First-principles data

## tetragonal NbCoSi (P4/nmm, #129), (0 0 1) surface, d_slab = 6.2 Å
DFT-HSE06 results
work function: 3.42 eV

## VGeSb (P4/nmm), (100) surface, 3.6 Å film
DFT (LDA) results
work function: 4.57 eV

## VW, film, in (001) orientation,, roughly 9 Å in thickness, corresponding to a {110} face of the cubic parent
DFT (LDA) results
work function: 5.01 eV

## tetragonal Cu8In (I4/mmm, #139), (1 0 0) surface, d_slab = 3.9 Å
DFT-r2SCAN results
remark: doubtful
work function: 4.27 eV